First-principles data

Formula, Symmetry, Functional, Result
Au2VSb, "Pmmn, #59", r2SCAN+rVV10, largest atomic moment 2.03 μB; magnetisation 0.00 T; size of the spin polarisation at Fermi level 8 %; lead of parallel spins over the best other order -287 meV per magnetic atom
Bi2MnHfS6, "C2/m, #12", r2SCAN+rVV10, volume 23.1 Å³/atom
NbFeGe, Pnma, r2SCAN, formation energy -0.36 eV/atom
MgSn3As2Br2, "R3m, #160", r2SCAN+rVV10, formation energy -0.51 eV/atom